Calculated properties

* Sr2ZnMoO6 (space group Fm-3m), +2% uniaxial strain along [001], other dimensions held: DFT (PBE) energy relative to the unstrained structure 2.578 meV per atom, uniaxial stress (tension positive) 3.597 GPa
* CdGeSb2Te5 (space group P3m1), (0001)-plane biaxial strain: -0.75%: rev-vdW-DF2 energy relative to the unstrained structure 0.832 meV per atom, average in-plane normal stress (+ tensile, − compressive) -0.501 GPa
* ordered W<sub>0.5</sub>Mo<sub>0.5</sub>S<sub>2</sub> (space group P-3m1), -2% biaxial strain parallel to (0001): PBE+D3(BJ) energy relative to the unstrained structure 13.66 meV per atom, average in-plane normal stress (+ tensile, − compressive) -6.331 GPa
* ordered W<sub>0.5</sub>Mo<sub>0.5</sub>O<sub>3</sub> (space group Imma), -1.5% biaxial strain parallel to (001): DFT (PBEsol) energy relative to the unstrained structure 8.524 meV per atom, average in-plane normal stress (+ tensile, − compressive) -6.204 GPa
* SiGe3 (space group P-4m2), +3.6% biaxial strain in the (001) plane: DFT-LDA energy relative to the unstrained structure 23.94 meV per atom, average in-plane normal stress (+ tensile, − compressive) 4.718 GPa
* Ca<sub>2</sub>Mg<sub>4</sub>AsBi<sub>3</sub> (space group Cm), ε_[001] = -2.4%, uniaxial: MACE-MPA-0 (machine-learned potential) energy relative to the unstrained structure 2.812 meV per atom, uniaxial stress (tension positive) -1.305 GPa
* spinel magnesium gallate (space group Fd-3m), -2% biaxial strain parallel to (001): SevenNet-0 (machine-learned potential) energy relative to the unstrained structure 4.735 meV per atom, average in-plane normal stress (+ tensile, − compressive) -3.624 GPa
* Ni<sub>3</sub>AgCu<sub>2</sub>Sn<sub>2</sub> (space group Cmmm), -0.8% biaxial strain parallel to (100): PET-OMat-S (machine-learned potential) energy relative to the unstrained structure 0.834 meV per atom, average in-plane normal stress (+ tensile, − compressive) -1.183 GPa